First-principles data

We ran PBEsol on epsilon-In2S3 (under +4.5% shear between [0001] and [1-100]) and found that its elastic strain energy is 2.785 meV per atom and its τ_shear is 0.899 GPa.
We ran PBEsol on ZnO [I4cm] (-4.5% biaxial strain in the (110) plane, other dimensions held) and found that its elastic strain energy is 59.20 meV per atom and its avg. in-plane stress (+ = tension) is -16.18 GPa.
We ran MACE-MPA-0 (machine-learned potential) on Ti2Ba3S6 [I4/mmm, no. 139] (biaxial ε∥ = +1%, (001) plane) and found that its elastic strain energy is 1.517 meV per atom and its avg. in-plane stress (+ = tension) is 0.915 GPa.
When Ti2Sn2Te3SSe4 [P1] (+3.6% shear strain between [010] and [001]) is calculated with PBEsol, the elastic strain energy is 1.151 meV per atom and the τ_shear is 0.338 GPa.
When SnSi2 [I41/amd, no. 141] (+1.6% (110) biaxial strain, out-of-plane dimension fixed) is calculated with PBEsol, the elastic strain energy is 5.734 meV per atom and the avg. in-plane stress (+ = tension) is 2.422 GPa.
We ran r2SCAN on CdCN2 [R-3m, no. 166] (biaxial ε∥ = -0.8%, (11-20) plane) and found that its elastic strain energy is 1.136 meV per atom and its avg. in-plane stress (+ = tension) is -1.529 GPa.
When IrBaSiO6 [P312, no. 149] (-2% [11-20] uniaxial strain) is calculated with SevenNet-l3i5 (machine-learned potential), the elastic strain energy is 2.256 meV per atom and the tension-positive uniaxial stress is -2.518 GPa.
We ran r2SCAN on NbYO4 [I41/amd, no. 141] (under +1.5% shear between [100] and [001]) and found that its elastic strain energy is 0.340 meV per atom and its τ_shear is 0.502 GPa.
When galena (PbS) [Fm-3m] (+2% biaxial strain in the (111) plane, other dimensions held) is calculated with WC, the elastic strain energy is 8.363 meV per atom and the avg. in-plane stress (+ = tension) is 2.460 GPa.
We ran r2SCAN on ZnBeSe2 [P-4m2, no. 115] (uniaxial strain ∥ [001]: +2%, transverse dimensions constant) and found that its elastic strain energy is 2.545 meV per atom and its tension-positive uniaxial stress is 2.139 GPa.
We ran MS-PBEl on chalcopyrite CuBS2 (+3% (110) biaxial strain, out-of-plane dimension fixed) and found that its elastic strain energy is 19.50 meV per atom and its avg. in-plane stress (+ = tension) is 7.478 GPa.
We ran PBEsol on HfS [I41md, no. 109] (biaxial ε∥ = -3%, (001) plane) and found that its elastic strain energy is 32.74 meV per atom and its avg. in-plane stress (+ = tension) is -10.86 GPa.